First-principles data

With r²SCAN, we obtain for an O atom (bonded to 1 In, 1 Ga and 1 Zn; to 2 In, 1 Ga and 1 Zn without the defect; 2.31 Å from the defect) at an O vacancy (charge +2; the missing O was bonded to 2 In and 2 Ga; nearest metals Ga at 2.2 Å, In at 2.3 Å, In at 2.5 Å, Ga at 2.8 Å and Zn at 3.3 Å) in amorphous In-Ga-Zn oxide (In:Ga:Zn = 4:1:1) (remark: not checked against measurements; a learned potential made the glass; includes a lasting rearrangement of the glass; without the cell's charged background, about 0.2 eV higher per unit of positive charge; with the core hole its sign may differ) a ΔE_B(O 1s, initial state) with respect to the pristine-film O average of -0.20 eV and an initial-state contribution to the O 1s binding energy shift, referenced to the same atom with no defect present of -0.37 eV. With PBEsol on HSE06 geometries, we obtain for the B_C defect in 3C-SiC (#216) (3C, charge state 0, S = 1/2, approximately C1 symmetry) a total boron spin population of 0.24 electrons, a total carbon spin population of 0.55 electrons and a total silicon spin population of 0.21 electrons. Calculations on a Si•(O₂Si) dangling bond near the Si(110)/SiO2 boundary (1.4 Å into the amorphous SiO2 from interface 1, total charge 0, reaction: Si-H + H2O → Si-OH + H2) with RPBE + transition-state theory with a kT/h prefactor (remark: one path at one site in one model; not checked against measurements) yield a log₁₀ of the forward reaction rate (s⁻¹) including zero-point energy at 125 °C of -6.1 and a log₁₀ of the forward reaction rate (s⁻¹) including zero-point energy at 400 °C of 1.9. With r²SCAN, we obtain for an O atom (bonded to 2 In and 1 Ga; 3.46 Å from the defect) at an O vacancy (charge +2; the missing O was bonded to 2 In and 1 Ga; nearest metals Ga at 2.1 Å, In at 2.5 Å, In at 2.5 Å, Ga at 2.6 Å and Ga at 3.3 Å) in InGaZnO4 in the amorphous phase (remark: not checked against measurements; a learned potential made the glass; without the cell's charged background, about 0.2 eV higher per unit of positive charge; with the core hole its sign may differ) a ΔE_B(O 1s, initial state) with respect to the pristine-film O average of 0.27 eV and an initial-state contribution to the O 1s binding energy shift, referenced to the same atom with no defect present of 0.33 eV. With rev-vdW-DF2, we obtain for CpH adsorbed on Si-terminated hexagonal MoSi2(10-11) (remark: this method missed its lab check) an adsorbate binding energy (negative = attractive) of -1.32 eV and a formation energy relative to CH4(g) and H2(g) of 4.68 eV. With rev-vdW-DF2, we obtain for HCl on clean Cu(110) (coverage 0.93 per nm², reacted: split into Cl (on Cu) and H (on Cu), 1 Cl-H bond opened) (remark: the same calculation in r2SCAN+rVV10 missed its lab check; other products may be lower) an energy change on reactive adsorption of the gas-phase molecule (negative if exothermic) of -1.55 eV. Calculations on the reaction [S]* + Mo(CO)6 → [S]Mo(CO)5* + CO at a full inhibitor layer of benzenethiol (bound by PhSH → C6H5* + S* + ½ H2; 2.0 per nm²) on bare W(110) (1.48 nm² cell) with r²SCAN+rVV10 (remark: not checked against measurements) yield a final-state energy with products adsorbed, relative to reactants at infinite separation of -1.49 eV and a ΔE_rxn (separated reactants → separated products) of 0.32 eV. With r²SCAN on r²SCAN+rVV10 geometries, we obtain for a C atom (bonded to O and 2 C) of intact adsorbed acetone on Mo(110)-(2×1) with 0.5 ML of O in threefold hollow sites (θ = 0.89 nm⁻²) an atoms-in-molecules (AIM) charge on C in the ground state of 0.82 e, a C Bader charge (core-hole state, incl. hole charge) of -0.33 e and a ΔN_Bader of the adsorbate (core-hole state minus ground state, overestimates charge transfer) of 1.18.